Calculated properties

MnSnO₂(OH)₂ in Pc, monoclinic
functional: hybrid DFT (HSE06)
calculated band gap: 2.57 eV

KLiTe in P4/nmm, tetragonal
functional: r2SCAN+rVV10
magnetic moment per atom: 0.00 Bohr magnetons per atom

Cs₃Al₂F₉ in P-6m2, hexagonal
functional: DFT (r2SCAN)
magnetic moment per atom: 0.00 Bohr magnetons per atom

CsAuF₃ in I4/mcm, tetragonal
functional: r2SCAN+rVV10
V/N: 19.1 Å3/atom

LiTaOS in R-3m, rhombohedral
functional: DFT (r2SCAN)
enthalpy of formation: -1.87 eV/atom

Fe₂TiSi in Fm-3m, cubic, compare: mixture
functional: DFT (PBEsol)
PBEsol equilibrium volume: 11.13 Å3/atom
PBEsol formation energy: -0.776 eV/atom

YAgSe₂ in P2₁2₁2₁, orthorhombic
functional: DFT (r2SCAN)
V/N: 24.9 Å3/atom

Co5Pd in P4/mmm
functional: DFT (r2SCAN)
enthalpy of formation: 0.03 eV/atom

Cs₂TaS₃ in C2/m, monoclinic
functional: r2SCAN+rVV10
enthalpy of formation: -1.45 eV/atom

La₂MgCoO₆ in P2₁/c, monoclinic
functional: r2SCAN+U
calculated density: 6.61 g/cc
E_compound − E_competing phases: -25 meV/atom

CuSi2O5 in Cmc21
functional: r2SCAN+D4
enthalpy of formation: -2.42 eV/atom

Li₂MgGe in P6₃/mmc, hexagonal
functional: DFT (PBE)
calculated density: 2.48 g/cc
cohesion energy: 2.45 eV/atom
D(EF): 0.08 per eV per atom